Simulation summary

Crystal & Space group & Method & Lowest zone-centre optic mode frequency (negative when imaginary) [cm-1] & Electron-phonon coupling constant λ & Average distance an electron travels between collisions at 300 K [nm] \\
\hline
TaB3 & C2/m & DFT-PBEsol & 140.8 & 0.351 & 12.17 \\